Calculated properties

Within r2SCAN+SOC, BaGa4Al3 (space group P4/mmm) is found to have a formation energy from the elements of -0.3 eV atom⁻¹.

Within MS1, LiNbRhGa (space group F-43m) is found to have a volume per atom of 14 Å^3/atom.